First-principles data

Q: What does LDA give for rhombohedral Ni2Se3 (space group R-3, no. 148)?
A: The density of states within about 0.2 eV of the Fermi energy is 0.601 states/eV per atom.

Task: estimate the GGA-PBEsol result for tetragonal Zn2MgSi2O7 (space group P-421m, no. 113).
Answer: average electron effective mass 0.36 m0

Q: What does rev-vdW-DF2 give for VReSe3Te (space group Pm) (-3% biaxial strain in the (001) plane, other dimensions held)?
A: The calculated VBM–CBM gap is 0.00 eV.

Task: estimate the LDA result for TaTiAl10 (space group R-3) (-1% biaxial strain in the (11-20) plane).
Answer: calculated VBM–CBM gap 0.00 eV